DFT results

formula	system	functional	remark	maximum harmonic wavenumber ν̃_max of the defect atoms, host held fixed [cm^-1]	net charge on that O (Bader partitioning) [e]
oxygen interstitial in low-density a-InGaZnO4 with a density of 4.75 g cm⁻³	charge -2, as an oxide ion, with O bonded to Ga at 1.82 Å, In at 2.08 Å, Zn at 2.19 Å	DFT (r2SCAN)	a learned potential made the glass	650	-1.28